ScPd3Au2 [Cmmm]; DFT-r2SCAN; average interband ε₂ between 800 and 2500 nm 22
Y2MgIn3 [Fmmm]; DFT-r2SCAN; average interband ε₂ between 800 and 2500 nm 29
Ca3Ru2Ga9 [Immm]; DFT-r2SCAN; average interband ε₂ between 800 and 2500 nm 35
ScPtSi2 [Pnma]; DFT-r2SCAN; average interband ε₂ between 800 and 2500 nm 24
Ba2AlSn3 [Cm]; DFT-r2SCAN; average interband ε₂ between 800 and 2500 nm 10
Ti3Ru4Al [I4/mmm]; DFT-r2SCAN; average interband ε₂ between 800 and 2500 nm 14
Sc2Sb [I4/mmm]; DFT-r2SCAN; average interband ε₂ between 800 and 2500 nm 18
PdPt2Bi [Imma]; DFT-r2SCAN; average interband ε₂ between 800 and 2500 nm 41
PdAg2F [P4/mmm]; DFT-r2SCAN; average interband ε₂ between 800 and 2500 nm 5.9
Ca2PtGeSi2 [Fmmm]; DFT-r2SCAN; average interband ε₂ between 800 and 2500 nm 20
La6P5Se [C2/m]; r2SCAN+rVV10; average interband ε₂ between 800 and 2500 nm 0.50
Zr5NiAs3 [P63/mcm]; DFT-r2SCAN; average interband ε₂ between 800 and 2500 nm 38
NiRh2Pt [I-4m2]; DFT-r2SCAN; average interband ε₂ between 800 and 2500 nm 87
Rh8Pt2Sn [C2/m]; DFT-r2SCAN; average interband ε₂ between 800 and 2500 nm 108
Ba3In4Sn2 [C2/m]; DFT-r2SCAN; average interband ε₂ between 800 and 2500 nm 17
Rh4Ir2Pt3 [C2/m]; DFT-r2SCAN; average interband ε₂ between 800 and 2500 nm 77
MgIr4Ga3 [R-3m]; DFT-r2SCAN; average interband ε₂ between 800 and 2500 nm 18
Cu4Au2Ga [Cmmm]; DFT-r2SCAN; average interband ε₂ between 800 and 2500 nm 45
NbMnCo [Imma]; DFT-r2SCAN; average interband ε₂ between 800 and 2500 nm 49
HfPt [Pnma]; DFT-r2SCAN; average interband ε₂ between 800 and 2500 nm 28
UNiGa5 [P4/mmm]; DFT-r2SCAN; average interband ε₂ between 800 and 2500 nm 36
CuPdS2 [Pmna]; DFT-r2SCAN; average interband ε₂ between 800 and 2500 nm 8.0
Ba2PdAs2 [C2/m]; r2SCAN+rVV10; average interband ε₂ between 800 and 2500 nm 9.8
ScHfZr2As4 [P2/m]; DFT-r2SCAN; average interband ε₂ between 800 and 2500 nm 13